{"formula": "CoGaAl", "sg": "Imma", "xc": "DFT-r2SCAN", "density [g/cc]": 6.03, "energy above the lowest-energy combination of other phases [meV/atom]": 48, "cohesive energy [eV/atom]": 4.03, "electronic DOS g(EF) [per eV per atom]": 0.26}